hybrid DFT (HSE06) run on sapphire (alumina), Ga–N defect pair (Ga_Al–N_O), most stable configuration of each charge state (remark: not checked against measurements) finished: P_min (q = -1, EF at VBM), lowest principal value of the elastic dipole tensor Pij (P > 0 for expansion) = 3.3 eV, intermediate principal value of the elastic dipole tensor (positive = expansive) for charge state -1, Fermi level at the VBM = 12.6 eV, largest elastic dipole eigenvalue at charge -1, Fermi energy at the valence-band maximum (positive if the lattice expands) = 14.1 eV
DFT (r2SCAN) run on wurtzite gallium nitride, Ge–Zn defect pair (Ge_Ga–Zn_Ga), most stable configuration of each charge state (remark: not checked against measurements) finished: minimum principal component of the elastic dipole tensor for q = 0 (positive = expansive) = 0.2 eV, middle principal value of the elastic dipole tensor Pij at q = 0 (positive = expands the crystal) = 0.4 eV, P1 in the 0 charge state (elastic dipole principal values ordered P1 ≥ P2 ≥ P3, positive for dilatation of the crystal) = 0.8 eV
HSEsol run on monoclinic HfO2 (P21/c), In on Hf's site next to interstitial H, in its lowest form at each charge (remark: the supercell may bias an open shell's anisotropy; not checked against measurements) finished: P_min (q = +1, EF at VBM), lowest principal value of the elastic dipole tensor Pij (P > 0 for expansion) = 1.5 eV, intermediate principal value of the elastic dipole tensor (positive = expansive) for charge state +1, Fermi level at the VBM = 8.4 eV, largest elastic dipole eigenvalue at charge +1, Fermi energy at the valence-band maximum (positive if the lattice expands) = 9.0 eV
DD-r2SCAN run on 4H-silicon carbide, Al–Si defect pair (Al_Si–Si_C), most stable configuration of each charge state (remark: not checked against measurements) finished: P_min (q = +1, EF at VBM), lowest principal value of the elastic dipole tensor Pij (P > 0 for expansion) = -0.3 eV, intermediate principal value of the elastic dipole tensor (positive = expansive) for charge state +1, Fermi level at the VBM = 33.1 eV, largest elastic dipole eigenvalue at charge +1, Fermi energy at the valence-band maximum (positive if the lattice expands) = 33.1 eV
hybrid DFT (HSE06) run on diamond cubic silicon, Ga–Fe defect pair (Ga_Si–Fe_i), most stable configuration of each charge state finished: minimum principal component of the elastic dipole tensor for q = 0 (positive = expansive) = 4.2 eV, middle principal value of the elastic dipole tensor Pij at q = 0 (positive = expands the crystal) = 4.2 eV, P1 in the 0 charge state (elastic dipole principal values ordered P1 ≥ P2 ≥ P3, positive for dilatation of the crystal) = 6.0 eV
hybrid DFT (HSE06) run on beta-gallium oxide (C2/m, No. 12), Cl–Fe defect pair (Cl_O–Fe_Ga), most stable configuration of each charge state (remark: the supercell may bias an open shell's anisotropy; not checked against measurements) finished: P_min (q = +1, EF at VBM), lowest principal value of the elastic dipole tensor Pij (P > 0 for expansion) = 10.3 eV, intermediate principal value of the elastic dipole tensor (positive = expansive) for charge state +1, Fermi level at the VBM = 12.6 eV, largest elastic dipole eigenvalue at charge +1, Fermi energy at the valence-band maximum (positive if the lattice expands) = 16.7 eV
DFT (r2SCAN) run on wurtzite zinc oxide (P63mc, No. 186), Br interstitial, in the lowest-energy configuration along its migration path (remark: a rival form or path lies close; not checked against measurements) finished: P_min (q = -1, EF at VBM), lowest principal value of the elastic dipole tensor Pij (P > 0 for expansion) = 20.6 eV, intermediate principal value of the elastic dipole tensor (positive = expansive) for charge state -1, Fermi level at the VBM = 21.0 eV, largest elastic dipole eigenvalue at charge -1, Fermi energy at the valence-band maximum (positive if the lattice expands) = 24.4 eV
DD-r2SCAN run on wurtzite aluminum nitride (P63mc, No. 186), S–S defect pair (S_N–S_N), most stable configuration of each charge state (remark: the pair may not be bound; not checked against measurements) finished: P_min (q = +1, EF at VBM), lowest principal value of the elastic dipole tensor Pij (P > 0 for expansion) = 32.0 eV, intermediate principal value of the elastic dipole tensor (positive = expansive) for charge state +1, Fermi level at the VBM = 32.2 eV, largest elastic dipole eigenvalue at charge +1, Fermi energy at the valence-band maximum (positive if the lattice expands) = 43.7 eV
DFT (r2SCAN) run on monoclinic zirconia (P21/c, No. 14), La–vacancy defect pair (La_Zr–V_O), most stable configuration of each charge state (remark: not checked against measurements) finished: P_min (q = -1, EF at VBM), lowest principal value of the elastic dipole tensor Pij (P > 0 for expansion) = 4.5 eV, intermediate principal value of the elastic dipole tensor (positive = expansive) for charge state -1, Fermi level at the VBM = 13.3 eV, largest elastic dipole eigenvalue at charge -1, Fermi energy at the valence-band maximum (positive if the lattice expands) = 19.4 eV
hybrid DFT (HSE06) run on rutile tin dioxide (P42/mnm, No. 136), substitutional Rh on the Sn site, most stable configuration of each charge state (remark: the supercell may bias an open shell's anisotropy; not checked against measurements) finished: minimum principal component of the elastic dipole tensor for q = 0 (positive = expansive) = -7.7 eV, middle principal value of the elastic dipole tensor Pij at q = 0 (positive = expands the crystal) = -6.0 eV, P1 in the 0 charge state (elastic dipole principal values ordered P1 ≥ P2 ≥ P3, positive for dilatation of the crystal) = -5.7 eV
DFT (PBEsol) run on cubic yttrium oxide (Ia-3, No. 206), vanadium interstitial, in the lowest-energy configuration along its migration path (remark: the supercell may bias an open shell's anisotropy; not checked against measurements) finished: P_min (q = +2, EF at VBM), lowest principal value of the elastic dipole tensor Pij (P > 0 for expansion) = 4.5 eV, intermediate principal value of the elastic dipole tensor (positive = expansive) for charge state +2, Fermi level at the VBM = 4.5 eV, largest elastic dipole eigenvalue at charge +2, Fermi energy at the valence-band maximum (positive if the lattice expands) = 11.7 eV
hybrid DFT (HSE06) run on HfZrO4 (Pc), F on O's site next to Sr on Hf's site, an ordered alloy, in its lowest form at each charge (remark: not checked against measurements) finished: P_min (q = -1, EF at VBM), lowest principal value of the elastic dipole tensor Pij (P > 0 for expansion) = 13.9 eV, intermediate principal value of the elastic dipole tensor (positive = expansive) for charge state -1, Fermi level at the VBM = 16.8 eV, largest elastic dipole eigenvalue at charge -1, Fermi energy at the valence-band maximum (positive if the lattice expands) = 23.9 eV